Calculated properties

LiBiW₂O₈ (space group P2/c) / r2SCAN / total magnetic moment per atom: 0.00 μ_B/atom
CuMg₁₅O₁₆ (space group I4/mmm) / r2SCAN+U (remark: the magnetic order is undecided) / total magnetic moment per atom: 0.03 μ_B/atom